{"formula": "InSb (indium(III) antimonide)", "sg": "P6_3mc, #186", "case": "at the lattice parameters of GaSb", "xc": "GGA-PBE", "average distance from each atom to its closest neighbor [Å]": 2.688, "average of the 4 shortest interatomic distances from the In site [Å]": 2.689}